HSE06 hybrid DFT run on Hf16.67Si16.67O66.67 glass (at.%), Ce dopant on a Si site, avg. over sites (remark: this method missed its lab check; a learned potential made the glass; only 3 of 6 sites gave a value) finished: E_vert(+1→0) referenced to the valence band maximum = 2.70 eV, vertical defect level below Ec, charge state +1 to 0 = 3.19 eV
HSE06 hybrid DFT run on Al25Hf12.5O62.5 glass (at.%), Rh dopant on an Al site, avg. over sites (remark: this method missed its lab check; a learned potential made the glass) finished: E_vert(+1→0) referenced to the valence band maximum = 2.69 eV, vertical defect level below Ec, charge state +1 to 0 = 3.04 eV, E_vert(0→+1) referenced to the valence band maximum = 0.26 eV, vertical defect level below Ec, charge state 0 to +1 = 5.47 eV, E_vert(0→-1) referenced to the valence band maximum = 4.57 eV, vertical defect level below Ec, charge state 0 to -1 = 1.16 eV
HSE06 hybrid DFT run on amorphous GeO2, Ir on Ge's site, mean over sites (remark: this method missed its lab check; a learned potential made the glass) finished: E_vert(+1→0) referenced to the valence band maximum = 3.81 eV, vertical defect level below Ec, charge state +1 to 0 = 1.41 eV, E_vert(0→+1) referenced to the valence band maximum = 0.92 eV, vertical defect level below Ec, charge state 0 to +1 = 4.31 eV, E_vert(0→-1) referenced to the valence band maximum = 5.06 eV, vertical defect level below Ec, charge state 0 to -1 = 0.17 eV
HSE06 hybrid DFT run on Hf33.33O66.67 glass (at.%), C dopant on a Hf site, avg. over sites (remark: this method missed its lab check; a learned potential made the glass; only 3 of 6 sites gave a value) finished: E_vert(-1→-2) referenced to the valence band maximum = 5.22 eV, vertical defect level below Ec, charge state -1 to -2 = 0.38 eV
HSE06 hybrid DFT run on amorphous Si2N2O, Ti on Si's site, mean over sites (remark: this method missed its lab check in oxides; a learned potential made the glass) finished: E_vert(0→-1) referenced to the valence band maximum = 4.00 eV, vertical defect level below Ec, charge state 0 to -1 = 0.69 eV, E_vert(-1→0) referenced to the valence band maximum = 1.80 eV, vertical defect level below Ec, charge state -1 to 0 = 2.89 eV, E_vert(-2→-1) referenced to the valence band maximum = 2.58 eV, vertical defect level below Ec, charge state -2 to -1 = 2.20 eV
HSE06 hybrid DFT run on amorphous Si3N4, S on N's site, mean over sites (remark: this method missed its lab check in oxides; a learned potential made the glass; only 3 of 6 sites gave a value) finished: E_vert(+1→0) referenced to the valence band maximum = 3.85 eV, vertical defect level below Ec, charge state +1 to 0 = 0.42 eV, E_vert(0→+1) referenced to the valence band maximum = 1.39 eV, vertical defect level below Ec, charge state 0 to +1 = 2.89 eV, E_vert(0→-1) referenced to the valence band maximum = 3.94 eV, vertical defect level below Ec, charge state 0 to -1 = 0.34 eV
HSE06 hybrid DFT run on La40O60 glass (at.%), interstitial O, avg. over sites (remark: this method missed its lab check; a learned potential made the glass; only 2 of 4 sites gave a value; often inside a band) finished: E_vert(0→+1) referenced to the valence band maximum = -0.18 eV, vertical defect level below Ec, charge state 0 to +1 = 4.87 eV
HSE06 hybrid DFT run on Al25Si12.5O62.5 glass (at.%), interstitial O, avg. over sites (remark: this method missed its lab check; a learned potential made the glass; HSE06 spreads holes too much in silica) finished: E_vert(+1→0) referenced to the valence band maximum = 3.88 eV, vertical defect level below Ec, charge state +1 to 0 = 1.86 eV, E_vert(-1→-2) referenced to the valence band maximum = 4.67 eV, vertical defect level below Ec, charge state -1 to -2 = 1.06 eV